Simulation summary

Q: What does r2SCAN's bands fitted to HSE06's (with spin-orbit coupling) give for Ca3HgO4 (Pmmn)?
A: The bandgap of the input band structure (HSE06 with SOC) is 1.75 eV.

Q: What does r2SCAN's bands fitted to HSE06's (with spin-orbit coupling) give for In2Se3 (Cc) (temperature: 600, bands: hse06, carriers: holes, doping: 19)?
A: The bandgap of the input band structure (HSE06 with SOC) is 1.43 eV.